First-principles data

| Compound | Case | Method | Remark | Result |
|---|---|---|---|---|
| Tl-doped SiGe (F-43m, 3.7×10²⁰ cm⁻³, 1.56% of Ge sites substituted) | ordered alloy supercell, periodic charge-neutral doping, pristine r2SCAN lattice constants, SOC not included | TASK on r²SCAN geometries | not checked against measurements | EV − EF 0.202 eV; height of the conduction-band minimum (CBM) above the Fermi energy 1.191 eV |
| c-Ge (Fd-3m) at a substitutional In doping level of 8.1×10²⁰ cm⁻³ (atomic fraction 1.85%) | neutral dopants in a periodic supercell, undoped r2SCAN lattice parameters, without SOC, CBM taken at L | DFT (r2SCAN) | not checked against measurements | EV − EF 0.358 eV; height of the conduction-band minimum (CBM) above the Fermi energy 0.702 eV |
| W-site-doped 2H-WS2 (P63/mmc) with an atomic ratio Nb/(W + Nb) of 4.17% (7.7×10²⁰ cm⁻³) | layered bulk, neutral dopants in a periodic supercell, undoped r2SCAN+rVV10 lattice parameters, without SOC | TASK on r²SCAN+rVV10 geometries | not checked against measurements | E_VBM − EF of the pure host at equal hole concentration with a homogeneous compensating background charge 0.440 eV |
| 2H-MoTe2 (P63/mmc) with As on 2.08% of the Te sites (5.4×10²⁰ cm⁻³) | bulk layered crystal, periodic array of neutral dopants, at the undoped r2SCAN+rVV10 lattice, no spin-orbit coupling | LAK on r²SCAN+rVV10 geometries | not checked against measurements; the sampled k-points may miss some valleys | E_VBM − EF of the pure host at equal hole concentration with a homogeneous compensating background charge 0.121 eV |
| B-doped Si3Ge (P-4m2, 1.5×10²¹ cm⁻³, 4.17% of Si sites substituted) | ordered alloy, periodic array of neutral dopants, site beside 4 Si, at the undoped r2SCAN lattice, site symmetry -42m, no spin-orbit coupling | TASK on r²SCAN geometries | not checked against measurements; another form is close in energy, and other methods may prefer it | E_VBM − EF of the pure host at equal hole concentration with a homogeneous compensating background charge 0.478 eV |
| InP (F-43m) with Cd on 6.25% of the In sites (1.2×10²¹ cm⁻³) | periodic array of neutral dopants, at the undoped r2SCAN+rVV10 lattice, no spin-orbit coupling | TASK on r²SCAN geometries | not checked against measurements | EV − EF 0.259 eV; height of the conduction-band minimum (CBM) above the Fermi energy 2.055 eV |
| Be-doped GaAs (F-43m, 3.4×10²⁰ cm⁻³, 1.56% of Ga sites substituted) | periodic dopants in charge state q = 0, undoped lattice parameters from r2SCAN, w/o SOC | DFT (r2SCAN) | not checked against measurements | E_VBM − EF of the pure host at equal hole concentration with a homogeneous compensating background charge 0.143 eV |
| 4H-SiC:Al (P63mc, 1.56% of Si sites, [Al] = 7.6×10²⁰ cm⁻³) | uncharged dopants in a regular array, each on a hexagonal site next to 4 carbon atoms, r2SCAN lattice as before doping, 3m symmetry at the dopant, SOC ignored | HSE06 on r²SCAN geometries | not checked against measurements; another form is close in energy, and other methods may prefer it | Fermi level penetration into the valence band (rigid bands of the pure host, same hole density) 0.139 eV; density of states at EF with the host bands unperturbed and EF shifted to give the same hole concentration 8.2e+21 per eV per cm³ |
| Cd-doped InP (F-43m, 3.1×10²⁰ cm⁻³, 1.56% of In sites substituted) | non-SOC calculation, ordered array of charge-neutral dopants, undoped r2SCAN+rVV10 cell parameters | TASK on r²SCAN geometries | not checked against measurements | Fermi level penetration into the valence band (rigid bands of the pure host, same hole density) 0.116 eV; density of states at EF with the host bands unperturbed and EF shifted to give the same hole concentration 4e+21 per eV per cm³ |
| c-Ge (Fd-3m) at a substitutional Al doping level of 6.8×10²⁰ cm⁻³ (atomic fraction 1.56%) | neutral dopants in a periodic supercell, undoped r2SCAN lattice parameters, without SOC, CBM taken at L | HSE06 on r²SCAN geometries | not checked against measurements | EV − EF 0.317 eV; height of the conduction-band minimum (CBM) above the Fermi energy 1.019 eV |
| Ge (Fd-3m) with In on 1.56% of the Ge sites (6.8×10²⁰ cm⁻³) | periodic array of neutral dopants, at the undoped r2SCAN lattice, no spin-orbit coupling, conduction band edge taken at L | HSE06 on r²SCAN geometries | not checked against measurements | E_VBM − EF of the pure host at equal hole concentration with a homogeneous compensating background charge 0.326 eV |
| c-Si (Fd-3m) at a substitutional B doping level of 7.7×10²⁰ cm⁻³ (atomic fraction 1.56%) | periodic dopants in charge state q = 0, undoped lattice parameters from r2SCAN, w/o SOC | LAK on r²SCAN geometries | not checked against measurements | E_VBM − EF of the pure host at equal hole concentration with a homogeneous compensating background charge 0.254 eV |